First-principles data

crystal & case & functional & remark & total integrated IR intensity of their stretching bands after the step (out-of-plane polarization) [km/mol] \\
\hline
α-cristobalite SiO2(101) with 2.4 OSiMe3 and 2.4 OH per nm² & those unreacted C-H bonds that were held in place (30 per cell) around the step O-H* + SiMe3(NMe2) → O-SiMe3* + HNMe2, 1.6 nm² cell & finite-field PBEsol & not checked against measurements; one of several forms of this termination; the product may have lower forms; each bond is taken as a local mode & 24 \\